DFT results

When V2WB6 (space group P6/mmm) is calculated with LDA, the DOS near E$_{F}$ (about ±0.4 eV) is 0.458 states/eV per atom.
We ran vdW-DF on substitutional Ta on the Ti site in tetragonal TiNbCo$_{4}$Al$_{2}$ (space group P-4m2, tetragonal) (on 1 of 4 sublattice sites) (remark: doubtful: it includes the strain energy of another functional's geometry) and found that its substitution energy is 0.68 eV.
We ran r2SCAN on La3In3Sc2O12 (space group R3) and found that its alloy formation enthalpy from the R-3 parent compounds In$_{3}$ScO$_{6}$ and La$_{3}$ScO$_{6}$ is 49.37 meV atom⁻¹.
When a neutral Ga vacancy in cubic InGa$_{6}$AlN$_{8}$ (space group F-43m, cubic) (32-atom supercell) is calculated with PBEsol (remark: doubtful: the moment doesn't fit the electron count, so bands are partly filled on this k-mesh), the total magnetic moment per cell is 0.888 μB and the largest local spin magnetic moment μ$_{spin}$ is 0.336 μB.
We ran r2SCAN+D4 on rhombohedral La$_{4}$Cs$_{4}$Se$_{3}$STe$_{4}$ (space group R3m, rhombohedral) and found that its E$_{f}$ is -1.93 eV atom⁻¹.
We ran AM05 on a (100) slab of monoclinic Ba$_{3}$Pd$_{7}$In$_{2}$ (space group C2/m, monoclinic) (film 9.4 angstroms in thickness) (remark: doubtful: it includes the strain energy of another functional's geometry) and found that its surface formation energy is 0.95 J/m².
When Pb3Hg3SeTeS4 (space group Cm) is calculated with HSE06, the calculated bandgap energy is 1.30 eV.
When a (001) slab of orthorhombic SrMgAu (space group Pnma, orthorhombic) (film 17.8 angstroms in thickness) is calculated with PBEsol, the vacuum work function is 2.58 eV.
We ran r2SCAN on substitutional Cd on the Fe site in monoclinic CaFeSbO$_{5}$ (space group C2/c, monoclinic) (on 1 of 4 sublattice sites) and found that its substitution energy is 3.00 eV.
We ran MVS on a (10-10) surface slab of Y$_{3}$PTe$_{2}$ (slab thickness of about 11 Å, indexed in the ordered cell, Te atoms nearest the surface replaced with Se) and found that its DOS near E$_{F}$ (about ±0.2 eV) is 0.504 states/eV per atom.
When a (100) slab of tetragonal WRuNi$_{2}$ (space group I4/mmm, tetragonal) (film 5.4 angstroms in thickness) is calculated with MACE-MPA-0 (machine-learned potential), the surface formation energy is 2.75 J/m².
We ran MS-B86bl on neutral interstitial O in tetragonal Rb$_{2}$Sc$_{2}$Bi$_{2}$Se (space group I4/mmm, tetragonal) (35-atom supercell) and found that its DOS near E$_{F}$ (about ±0.4 eV) is 0.200 states/eV per atom.